First-principles data

Calculations on Ca3SbIBr2 (P4/mmm) with HSE06 yield a lowest optical phonon at the zone centre (negative if imaginary) of 20.30 cm⁻¹.

Calculations on MgHgSe2 (I-42d) (+1% uniaxial strain along [001]) with LDA yield a lowest optical phonon at the zone centre (negative if imaginary) of 17.33 cm⁻¹.

With MACE-MPA-0 (machine-learned potential), we obtain for ZrRh2Li (P4/mmm) a lowest optical phonon at the zone centre (negative if imaginary) of 109.1 cm⁻¹.

Calculations on TaCuGeSi (P4/nmm) with HSEsol yield a lowest optical phonon at the zone centre (negative if imaginary) of 90.86 cm⁻¹.